Computed values

Q: What does B2GP-PLYP-D3(BJ)//ωB97X-D3(BJ) give for the gas-phase dissociative ionization e⁻ + MoO2(OEt) → MoO2 + OEt⁺ (rearranged) + 2 e⁻ (remark: not checked against measurements)?
A: The thermochemical threshold energy at 0 K is 10.87 eV.

Task: estimate the r2SCAN-D4//ωB97X-D3(BJ) result for gas-phase dissociative attachment (e + MoCl₂(CO)₃ → CO + MoCl₂(CO)₂⁻) (remark: not checked against measurements; a ground state's spin is unsure).
Answer: thermochemical threshold energy at 0 K -1.77 eV

Q: What does PBE0-D3(BJ)//ωB97X-D3(BJ) give for the gas-phase dissociative electron attachment e⁻ + GaMe3(C2H4) → GaMe3⁻ + C2H4 (remark: not checked against measurements)?
A: The thermochemical threshold energy at 0 K is 0.35 eV.

Task: estimate the ωB97M-V//ωB97X-D3(BJ) result for the gas-phase dissociative electron attachment e⁻ + GaEt → Ga + C2H5⁻ (remark: not checked against measurements).
Answer: thermochemical threshold energy at 0 K 2.64 eV

Q: What does PBE0-D3(BJ)//ωB97X-D3(BJ) give for the gas-phase dissociative ionization e⁻ + HfCl2(NMe2) → HfCl2⁺ + NMe2 + 2 e⁻ (remark: not checked against measurements)?
A: The thermochemical threshold energy at 0 K is 11.51 eV.

Q: What does PBE0-D3(BJ)//ωB97X-D3(BJ) give for the gas-phase dissociative electron attachment e⁻ + GeH(OMe)3 → Ge(OMe)3⁻ + H (remark: not checked against measurements)?
A: The thermochemical threshold energy at 0 K is 0.88 eV.

Q: What does PBE0-D3(BJ)//ωB97X-D3(BJ) give for the gas-phase dissociative electron attachment e⁻ + MoPhF5 → MoPhF4⁻ + F (remark: not checked against measurements)?
A: The thermochemical threshold energy at 0 K is 0.15 eV.

Task: estimate the ωB97M-V//ωB97X-D3(BJ) result for the gas-phase dissociative ionization e⁻ + BHMeCl → BMeCl⁺ + H + 2 e⁻ (remark: not checked against measurements).
Answer: thermochemical threshold energy at 0 K 11.01 eV

Task: estimate the B2GP-PLYP-D3(BJ)//ωB97X-D3(BJ) result for the gas-phase dissociative electron attachment e⁻ + TiEtCl2 → TiEtCl + Cl⁻ (remark: not checked against measurements).
Answer: thermochemical threshold energy at 0 K 1.35 eV

Q: What does PBE0-D3(BJ)//ωB97X-D3(BJ) give for the gas-phase dissociative ionization e⁻ + AlCl2(dmae) → AlCl2 + dmae⁺ (rearranged) + 2 e⁻ (dmae: 2-dimethylaminoethoxo) (remark: not checked against measurements)?
A: The thermochemical threshold energy at 0 K is 10.85 eV.

Task: estimate the r2SCAN-D4//ωB97X-D3(BJ) result for the gas-phase dissociative ionization e⁻ + SiF3(OPh) → SiF2(OPh) + F⁺ + 2 e⁻ (remark: not checked against measurements).
Answer: thermochemical threshold energy at 0 K 24.37 eV

Task: estimate the ωB97M-V//ωB97X-D3(BJ) result for the gas-phase dissociative electron attachment e⁻ + SnMeF3 → SnF3⁻ + CH3 (remark: not checked against measurements).
Answer: thermochemical threshold energy at 0 K -1.09 eV